compound, space group, method, remark, ω_max(Γ) [1/cm]
CaFeSi₂, No. 63, PET-OMat-S (machine-learned potential), without LO-TO splitting, 403
InB₆As₇, No. 146, DFT-PBEsol, without LO-TO splitting, 657
Tl₂PdF₃Br, No. 38, DFT-PBEsol, without LO-TO splitting, 502
Sr3ZnO4, Amm2, MACE-MPA-0 (machine-learned potential), without LO-TO splitting, 460